With HSE06-D3//r2SCAN+rVV10, we obtain for CH4 on clean amorphous Al2O3 (coverage 0.90 per nm², intact) (remark: not checked against measurements; one small patch, and a learned potential made the glass) an energy of adsorption, negative when adsorption is favorable of -0.28 eV. With HSE06-D3//r2SCAN+rVV10, we obtain for MeOH adsorbed on bare rutile GeO2(110) (coverage 0.93 per nm², intact) (remark: depends on the slab's thickness) an energy of adsorption, negative when adsorption is favorable of -1.64 eV. With r2SCAN+rVV10//rev-vdW-DF2, we obtain for the Mo(acac)3 adsorbate on the (110) face of Mo bearing an adlayer of 11.4 silicon atoms per square nanometer (1.75 nm² cell, acac: acetylacetonate) (remark: the same calculation in rev-vdW-DF2 missed its lab check on clean surfaces) an E_ad (negative = bound) of -2.08 eV. With RPBE//rev-vdW-DF2, we obtain for surface-bound N2 on aluminum-terminated NiAl(100) (remark: the same calculation in rev-vdW-DF2 missed its lab check) an E_ad (negative = bound) of -0.14 eV and an E_form using NH3 gas and H2 gas as references of 1.47 eV. With r2SCAN+rVV10, we obtain for ZnEt2 adsorbed on bare Ge(111), with adatoms and rest atoms (2×2) (coverage 0.60 per nm², intact) (remark: this method missed its lab check; at best metastable, as a reacted form is lower in r2SCAN+rVV10) an energy of adsorption, negative when adsorption is favorable of -0.70 eV. Calculations on acetic acid adsorbed on AlN(10-10), with one NH2 on each top Al and one H on each top N (coverage 1.08 per nm², intact) with HSE06-D3//r2SCAN+rVV10 (remark: not checked against measurements; at best metastable, as a reacted form is lower in r2SCAN+rVV10) yield an energy of adsorption, negative when adsorption is favorable of -0.66 eV. With rev-vdW-DF2, we obtain for GaMe3-adsorbed clean Ru(10-10) slab (coverage 1.09 per nm², intact) (remark: the same calculation in r2SCAN+rVV10 missed its lab check; at best metastable, as a reacted form is lower in r2SCAN+rVV10) an energy of adsorption, negative when adsorption is favorable of -0.80 eV. With RPBE//rev-vdW-DF2, we obtain for CH3F adsorbed on Al-terminated D023-ZrAl3(110) (remark: the same calculation in rev-vdW-DF2 missed its lab check) an E_ad (negative = bound) of 0.04 eV and a ΔE_f (vs. CH4(g), HF(g), H2(g)) of 1.25 eV.